Simulation summary

[r2SCAN on HSE06 geometries] silicon (Si), indium at a substitutional site neighboring platinum at a substitutional site, charge 0, spin 1/2, about Cs symmetry, nucleus: Pt with 3 Si at 2.32 to 2.34 Å and 1 In at 2.63 Å, part of the defect, 2.34 Å from the atom with the most spin (remark: transition-metal guests' couplings missed their lab check; much of the isotropic part may be the PAW potential's error; the orbital term is left out, and may be large; in a test radical the isotropic part was over 25% off the all-electron value): isotropic ¹⁹⁵Pt hyperfine coupling a = -364 MHz
[r2SCAN on HSE06 geometries] diamond (carbon), platinum at a substitutional site, charge +1, spin 1/2, about C3v symmetry, nucleus: Pt with 7 C at 1.86 to 2.52 Å, part of the defect, 1.86 Å from the atom with the most spin (remark: transition-metal guests' couplings missed their lab check; much of the isotropic part may be the PAW potential's error; the orbital term is left out, and may be large; in a test radical the isotropic part was over 25% off the all-electron value): isotropic ¹⁹⁵Pt hyperfine coupling a = -238 MHz
[HSE06] α-alumina, interstitial platinum, charge +1, spin 1/2, about C1 symmetry, nucleus: Pt with 5 O at 2.02 to 2.31 Å and 1 Al at 2.19 Å, part of the defect and with the most spin (remark: transition-metal guests' couplings missed their lab check; much of the isotropic part may be the PAW potential's error; the orbital term is left out, and may be large): isotropic ¹⁹⁵Pt hyperfine coupling a = -2285 MHz